Calculated properties

| Formula | Space group | System | Method | Remark | Result |
|---|---|---|---|---|---|
| cubic Al2Ca | Fd-3m, no. 227 | V_Al-V_Ca divacancy | RPBE + transition-state theory with r2SCAN vibrations | the same calculation in r2SCAN missed its lab check on diffusion in compounds | log10(D_defect / cm² s⁻¹) at 300 °C -8.4 |
| V_O defect in the interface region of a-HfO2 on a-InGa3Zn2O8 | - | 0.7 Å into the amorphous InGa3Zn2O8 from interface 2 | HISS | one site in one model; a metastable level in HSE06; the glass itself may hold the carrier; the same calculation in HSE06 missed its lab check | +1/0 CTL referenced to the VBM of amorphous InGa3Zn2O8 3.18 eV |
| gas-phase dissociation AlCl(NMe2) → AlCl + NMe2 | - | - | r2SCAN-D4//ωB97X-D3(BJ) | not checked against measurements | ΔE_diss(0 K) 2.02 eV |
| cubic ruthenium monoaluminide | Pm-3m, no. 221 | Pt substituting for Ru at the unstable stacking fault for [001] slip on the (110) plane | r2SCAN meta-GGA | this method probably overstates the magnetism | m_Pt at the fault-plane nearest site 0.02 μ_B; m_Pt away from the fault (bulk-like site) 0.00 μ_B |
| ZrC | Fm-3m | Ru on Zr's site, rich limits set by the pure elements or spontaneous vacancies, ignoring other compounds | r2SCAN meta-GGA | not checked against measurements | dissolution energy of Ru from bulk Ru (Zr-rich) 3.41 eV; dissolution energy of Ru from bulk Ru (C-rich) 2.26 eV |
| conversion of the ring substituent C(CH)(CH3) to C(C)(CH3) in adsorbed cyclo[C(C(CH)(CH3))CHCHC(CH3)CHCH], with release of H* onto Ru(0001) | - | - | optB88-vdW//rev-vdW-DF2 | not checked against measurements | ΔEr (each adsorbed species calculated separately) -0.19 eV |
| polar orthorhombic (Pca21) Hf0.5Zr0.5O2 with La on 3.12% of the cation sites, Al on 3.12% of the cation sites and compensating vacancies on 1.56% of the O sites | - | stress-free, one quasi-random Hf15Zr15LaAlO63 cell, uniform polarization reversal through the tetragonal structure | DFT (PBEsol) | not checked against measurements; the tetragonal structure is distorted | ferroelectric switching barrier 42.1 meV per formula unit; energy of the switched state referenced to the as-built state, dopants staying on the same sites 20.6 meV per formula unit; Ps = ΔP/2 along the c axis 48.1 μC/cm2 |
| rock-salt titanium(IV) carbide | - | Cr incorporated on the Ti sublattice | DFT (PBEsol) | not checked against measurements | relaxation volume -4.1 Å3; local moment of the impurity atom 0.0 μ_B; defect-induced magnetic moment change ΔM 0.0 μ_B; biaxial strain coefficient of the formation energy, (001) plane, tensile strain positive 106 meV/%; strain coefficient of the formation energy for uniaxial stress along [100], tension positive 43 meV/% |
| CuAu-I ordered In0.5Ga0.5As | - | Si incorporated on the In sublattice, In and Ga in alternate (001) planes (the real alloy is mostly random), charge +1, atom: Ga with 4 As at 2.46 to 2.55 Å, 4.1 Å from the defect | r2SCAN ΔSCF | such values missed their lab check, which had only other elements; one k-point can split like atoms by about 0.3 eV | ΔEB(Ga 2p) relative to the perfect crystal 0.26 eV; initial-state term of ΔEB(Ga 2p) (defective minus perfect crystal) 0.26 eV; core-hole screening component of the gallium 2p XPS chemical shift vs. the defect-free crystal 0.00 eV |
| orthorhombic IrPdB | Fdd2, no. 43 | r2SCAN structure, axes c < a < b | r2SCAN + spin-orbit coupling + Boltzmann transport with a constant mean free path | not checked against measurements | [ρ(B) − ρ(0)]/ρ(0) (orbital, B ⊥ J, mean of three axes, Bλ = 100 T nm) 1.5 %; [ρ(B) − ρ(0)]/ρ(0) (orbital, B ⊥ J, mean of three axes, Bλ = 1000 T nm) 47 %; three-axis-averaged longitudinal orbital magnetoresistance at Bλ = 100 T·nm 0.83 %; three-axis-averaged longitudinal orbital magnetoresistance at Bλ = 1000 T·nm 19 % |
| thermal ALD of Al3Ti on Al-terminated Al3Ti(110) from Ti(N(CH3)2)2Cl2, then Al(CH3)2Cl, then H2 | - | doses: 10 Pa for 2 s then 100 Pa for 10 s then 100 Pa for 10 s, with 5 s purges | a mean-field microkinetic model on optB88-vdW//rev-vdW-DF2 (worse than guessing on published processes) | this model missed its lab check; growth from the precursor alone may be false; the model has no sink for the precursor's carbon, so any that stays limits growth; saturation is unsure, as dense layers rebuild the surface; no growth of Al3Ti, with solid TiC favoured; that may be false, as this functional puts deposition too far uphill; not yet steady | net Al growth per cycle at 200 °C -0.035 atoms/nm²; net Ti growth per cycle at 200 °C -0.013 atoms/nm² |
| gas-phase reaction Zn(C2H5)(dmap) → Zn(C2H5)(CH3) + CH3N(CH3)CH2CHO | - | dmap: 1-dimethylamino-2-propoxide | transition-state theory on PBE0-D3(BJ) with Lindemann falloff | the same calculation in ωB97M-V missed its lab check on main-group rates | log₁₀ of the unimolecular rate constant k_uni (s⁻¹) at 300 °C in 100 Pa of N2 -4.5 |
| interstitial oxygen in amorphous indium gallium zinc oxide (In:Ga:Zn = 2:1:2) | - | at a site where it rests at charge 0 as a peroxide ion, with O bonded to Zn at 2.00 Å, In at 2.14 Å, and O bonded to Zn at 1.93 Å, In at 2.27 Å | DD-PBE0 | a learned potential made the glass; not checked against measurements, and a related check on crystals missed; a single hole may be bound too weakly; one site in one model | defect correlation energy U_eff -0.87 eV |
| gas-phase ion-pair formation e⁻ + Y(iPr-fmd)2 → Y(iPr-fmd)⁺ + iPr-fmd⁻ + e⁻ | - | iPr-fmd: N,N'-diisopropylformamidinato | PBE0-D3(BJ)//ωB97X-D3(BJ) | not checked against measurements | thermochemical onset at 0 K 7.66 eV |
| dissociative attachment (e + B(OH) → OH⁻ + B, gas phase) | - | - | B2GP-PLYP-D3(BJ)//ωB97X-D3(BJ) | not checked against measurements | thermochemical onset at 0 K 4.94 eV |
| perovskite SrTiO3 with 1 La for Sr and 1 Al for Ti in 8 formula units | - | one quasi-random cell, stress-free, space group P1, pseudocubic axes a ≤ b ≤ c, single domain at 0 K and fixed strain | r2SCAN+rVV10 with PBEsol's Born charges and ε∞ | this method missed its lab check; the cell is polar, so this may be a frozen ferroelectric's response; omits the quantum motion that keeps real SrTiO3 non-polar | lowest eigenvalue of ε(0) 215; second-largest principal static dielectric constant 247; max. principal static k-value 385 |
| amorphous 5:1:3 indium-gallium-zinc oxide | - | O atom (bonded to 1 In, 2 Ga and 1 Zn; 3.63 Å from the defect) at interstitial H (charge -1; as a hydroxyl; nearest metals Zn at 2.4 Å, Zn at 2.4 Å, In at 2.7 Å, In at 2.7 Å and Ga at 2.7 Å) | LAK on r2SCAN geometries | such values missed their lab check; a learned potential made the glass; it may ionize in a larger cell; metals trap two of the electrons, and in HSE06 such forms are almost never as stable as charge +1 | ¹⁷O QCC (C_Q) 3.03 MHz |
| gas-phase dissociative electron attachment e⁻ + Si(nPr)(OMe)3 → Si(nPr)(OMe)2 + OCH3⁻ | - | - | PBE0-D3(BJ)//ωB97X-D3(BJ) | not checked against measurements | thermochemical onset at 0 K 3.56 eV |
| Mo(110), with half a layer of O in threefold hollows (2×1) | - | recoil ejection of Mo from the surface, kick along the outward normal to the Mo atom, which has 10 Mo-Mo and 1 Mo-O bonds to the surface and lies 1.20 Å below the highest atom, 1.12 nm² cell at 0 K, one trajectory after a recoil of 9.246 eV | r2SCAN molecular dynamics | - | normal component of the Mo kinetic energy after 13.78 fs 7.69 eV; normal component of the Mo kinetic energy after 25.75 fs 6.16 eV; normal component of the Mo kinetic energy after 41.68 fs 5.03 eV; normal component of the Mo kinetic energy after 59.28 fs 4.03 eV; normal component of the Mo kinetic energy after 77.28 fs 3.20 eV; normal component of the Mo kinetic energy after 98.28 fs 2.23 eV |
| In on Sn's site in free-standing monolayer SnO | - | - | rev-vdW-DF2 | not checked against measurements | formation enthalpy of the neutral defect relative to solid In and α-Sn 0.95 eV |
| Mo(C6H6)2 adsorbed on Si-terminated hexagonal MoSi2(10-11) | - | - | r2SCAN+rVV10//rev-vdW-DF2 | the same calculation in rev-vdW-DF2 missed its lab check | E_ads (negative if bound) -1.40 eV; formation energy w.r.t. Mo(s) + CH4(g) + H2(g) 14.62 eV |
| regular O atom near the interface of HfO2/SiO2 on Si(001) | - | 1.3 Å into the amorphous SiO2 from interface 1, the upper (001) face of Si against SiO2, total charge +1, reaction: H in a bond of the channel → H on the interface's O | HISS | one path at one site in one model; the reactants have a lower arrangement; not checked against measurements | activation energy of the forward reaction 1.90 eV; reaction energy (negative = exothermic) 0.30 eV |
| the gas-phase dissociative ionization e⁻ + SiH3(NEt2) → SiH2(NEt2)⁺ + H + 2 e⁻ | - | - | B2GP-PLYP-D3(BJ)//ωB97X-D3(BJ) | not checked against measurements | thermochemical onset at 0 K 9.72 eV |
| the aqueous cleavage of the Si-O bond of Si(OSiH3)(OH)2-OH (a cluster model of SiO2) by HF | - | 3 further explicit waters, etchant at 1 mol/L, an alternative to the lowest path found, associative path | LC-ωPBE-D3(BJ)/SMD//B3LYP-D4 | this method missed its lab check | effective activation Gibbs energy at 25 °C (maximum rise above the lowest preceding minimum, reactants included) 66.7 kJ/mol |